purple plague in Fm-3m, F trapped at a vacancy of Al, F coordinated by 1 Al by r2SCAN (remark: not checked against measurements) -> interstitial F–vacancy binding energy without zero-point correction (positive = attractive) 0.82 eV
AlMo<sub>3</sub> in Pm-3n, F trapped at a vacancy of Mo, F adjacent to 1 Al and 2 Mo by RPBE on rescaled r2SCAN geometries (remark: not checked against measurements) -> interstitial F–vacancy binding energy without zero-point correction (positive = attractive) 3.09 eV, F–vacancy binding energy (relative to interstitial F, positive for attraction, with r2SCAN ZPE correction) 3.12 eV
titanium trialuminide in I4/mmm, F trapped at a vacancy of Al, energetically preferred site on the aluminum sublattice, fluorine adjacent to 2 Ti and 2 Al by r2SCAN+rVV10 on rescaled r2SCAN geometries (remark: not checked against measurements) -> interstitial F–vacancy binding energy without zero-point correction (positive = attractive) 1.83 eV, F–vacancy binding energy (relative to interstitial F, positive for attraction, with r2SCAN ZPE correction) 1.86 eV
titanium disilicide in Fddd, F trapped at a vacancy of Ti, F adjacent to 1 Si and 1 Ti by RPBE on rescaled r2SCAN geometries (remark: not checked against measurements) -> interstitial F–vacancy binding energy without zero-point correction (positive = attractive) 1.82 eV, F–vacancy binding energy (relative to interstitial F, positive for attraction, with r2SCAN ZPE correction) 1.82 eV
dinickel silicide in Pnma, F trapped at a vacancy of Ni, most stable of the nonequivalent Ni vacancy sites, F neighboring 1 Si by r2SCAN (remark: not checked against measurements) -> interstitial F–vacancy binding energy without zero-point correction (positive = attractive) 1.96 eV, ZPE-corrected binding energy of interstitial fluorine to the vacancy (positive for attraction) 1.96 eV
rhodium aluminide in Pm-3m, F trapped at a vacancy of Al, F adjacent to 8 Rh and 6 Al by r2SCAN (remark: not checked against measurements) -> interstitial F–vacancy binding energy without zero-point correction (positive = attractive) 1.49 eV, ZPE-corrected binding energy of interstitial fluorine to the vacancy (positive for attraction) 1.53 eV
titanium aluminide in P4/mmm, F trapped at a vacancy of Ti, F with 4 Ti neighbors, one Al vacates its site to form the antisite Al_Ti by PBEsol on rescaled r2SCAN geometries (remark: not checked against measurements; run without spin, though r2SCAN would give the crystal moments) -> interstitial F–vacancy binding energy without zero-point correction (positive = attractive) 1.14 eV, F–vacancy binding energy (relative to interstitial F, positive for attraction, with r2SCAN ZPE correction) 1.15 eV
CoSi in P213, F trapped at a vacancy of Co, F next to 1 Si by RPBE on rescaled r2SCAN geometries (remark: not checked against measurements) -> interstitial F–vacancy binding energy without zero-point correction (positive = attractive) 2.76 eV, F–vacancy binding energy (relative to interstitial F, positive for attraction, with r2SCAN ZPE correction) 2.78 eV
tantalum carbide in Fm-3m, F trapped at a vacancy of Ta, F coordinated by 5 Ta and 7 C, host C displaced from the lattice sites by r2SCAN+rVV10 on rescaled r2SCAN geometries (remark: not checked against measurements) -> interstitial F–vacancy binding energy without zero-point correction (positive = attractive) 2.93 eV, F–vacancy binding energy (relative to interstitial F, positive for attraction, with r2SCAN ZPE correction) 2.95 eV
Co in Fm-3m, F trapped at a vacancy, ferromagnetic, F next to 9 Co by RPBE (remark: not checked against measurements) -> interstitial F–vacancy binding energy without zero-point correction (positive = attractive) 2.30 eV, ZPE-corrected binding energy of interstitial fluorine to the vacancy (positive for attraction) 2.35 eV
Pt in Fm-3m, F trapped at a vacancy, F next to 12 Pt by PBEsol on rescaled r2SCAN geometries (remark: not checked against measurements; run without spin, though r2SCAN would give the crystal moments) -> interstitial F–vacancy binding energy without zero-point correction (positive = attractive) 3.07 eV, F–vacancy binding energy (relative to interstitial F, positive for attraction, with r2SCAN ZPE correction) 3.10 eV
molybdenum in Im-3m, F trapped at a vacancy, F coordinated by 5 Mo by RPBE on rescaled r2SCAN geometries (remark: not checked against measurements) -> interstitial F–vacancy binding energy without zero-point correction (positive = attractive) 3.33 eV, F–vacancy binding energy (relative to interstitial F, positive for attraction, with r2SCAN ZPE correction) 3.38 eV
titanium monosilicide in Pnma, F trapped at a vacancy of Si, F coordinated by 3 Ti by r2SCAN+rVV10 on rescaled r2SCAN geometries (remark: not checked against measurements) -> interstitial F–vacancy binding energy without zero-point correction (positive = attractive) 3.61 eV, F–vacancy binding energy (relative to interstitial F, positive for attraction, with r2SCAN ZPE correction) 3.63 eV
trinickel silicide in Pm-3m, F trapped at a vacancy of Si, F coordinated by 12 Ni by r2SCAN (remark: not checked against measurements) -> interstitial F–vacancy binding energy without zero-point correction (positive = attractive) 2.93 eV